- radium telluride RaTe (Cmcm): HSE06+D3 magnetic moment per atom 0.00 μB/atom
- scandium palladium antimonide Sc₂PdSb₂ (R3m): r2SCAN+rVV10 magnetic moment per atom 0.00 μB/atom
- Cu15Zn8InSi8Te16S16 (P1): r2SCANh enthalpy of formation -0.44 eV/atom
- NaCl-type ScC: DFT (r2SCAN) enthalpy of formation -0.25 eV/atom
- FeO(NO₃) (Pna2₁): r2SCAN+U+rVV10 shear modulus of elasticity 7 GPa, elastic modulus (E) 20 GPa
- YBi2CuO4Cl2 (I-4m2), (001) surface, slab: large: the study of adsorption in HSE06+D4 (starting from r2SCAN's structures) energy of adsorption of CO from the D4-corrected HSE06 hybrid functional -0.90 eV
- TaWMn2 (Fm-3m): DFT-PBEsol ρ_calc 14.69 g/cm^3, E_compound − E_competing phases 123 meV/atom, total density of states (TDOS) at EF 0.84 per eV per atom
- (110) GdAgHg₆Cd₄Te₄Se₈ surface (P1): r2SCAN+rVV10 surface energy 0.30 J m-2